Calculated properties

r2SCAN+rVV10 run on ScHg2Sn (I4/mmm), (001) surface finished: surface energy = 0.80 J/m2
DFT (r2SCAN) run on Fe4Al2O9(01-12) (P-3c1) finished: surface energy = 1.42 J/m2
r2SCAN+rVV10 run on Mg2SiO3(OH)2(10-13) (P31m) (remark: may be polar) finished: surface energy = 1.79 J/m2
DFT-PBEsol run on Ta3Fe3BiSb2(10-12) (P3m1), no spin (remark: may be polar) finished: surface energy = 2.21 J/m2
DFT (r2SCAN) run on ThCo3(1 1 0) (Cmcm) (remark: perhaps lowered by a distortion) finished: surface energy = 1.31 J/m2
DFT (r2SCAN) run on Hf3MnRuAlO(1 0 0) (F-43m) finished: surface energy = 2.25 J/m2
DFT (r2SCAN) run on Pd2HgPb(1 1 1) (Fm-3m) finished: surface energy = 0.78 J/m2
r2SCAN+rVV10 run on needle-like SrHfSe3(1 0 0) (Pnma) finished: surface energy = 0.70 J/m2
DFT-PBEsol run on TaV2Mo2C3 (I4/mmm), (112) surface finished: surface energy = 2.40 J/m2
DFT (r2SCAN) run on Fe6CN3(0 0 1) (P1) finished: surface energy = 1.15 J/m2
r2SCAN+rVV10 run on NbRu3SnSb3(11-23) (R3) finished: surface energy = 1.03 J/m2
DFT (r2SCAN) run on Cu2Mn3Se4(1 1 0) (P-43m) finished: surface energy = 0.46 J/m2
DFT (r2SCAN) run on Cs3Li2InSn3(1 0 1) (Pnma) finished: surface energy = 0.15 J/m2
DFT (r2SCAN) run on SmAsS (Pnma), (100) surface finished: surface energy = 0.56 J/m2
DFT (r2SCAN) run on Sc3AlO(1 1 0) (Pm-3m) finished: surface energy = 1.65 J/m2
DFT (r2SCAN) run on Cr5Si3(0 0 1) (F222) finished: surface energy = 1.93 J/m2
DFT (r2SCAN) run on LiSiBO4(1 0 2) (Pc) finished: surface energy = 1.03 J/m2
DFT (r2SCAN) run on Cs4InSn2Bi (C2/c), (11-2) surface finished: surface energy = 0.16 J/m2
r2SCAN+rVV10 run on Be4As2S(11-21) (P3m1) (remark: may be polar) finished: surface energy = 0.91 J/m2
r2SCAN+U run on low-temperature tetragonal La2NiO4(1 1 2) finished: surface energy = 1.10 J/m2
DFT (r2SCAN) run on Pb2Tc3O8(0 0 1) (P2/m) (remark: perhaps lowered by a distortion) finished: surface energy = 0.98 J/m2
DFT (r2SCAN) run on FeRhAl2 (P4/mmm), (103) surface finished: surface energy = 2.19 J/m2
DFT (r2SCAN) run on Zr4PtSi4 (Amm2), (113) surface finished: surface energy = 2.01 J/m2
r2SCAN+rVV10 run on Na2Sn2Se3(1 1 0) (C2/c) finished: surface energy = 0.32 J/m2